* cubic HfN (hafnium nitride) (Fm-3m), randomly placed Hf vacancies, 5.8 defects per 100 lattice sites, i.e. 12% of the Hf sublattice: PBEsol minimum interatomic distance r_min for Hf-Hf pairs 2.99 Å, minimum Hf–N nearest-neighbor distance 1.99 Å, minimum interatomic distance r_min for N-N pairs 2.86 Å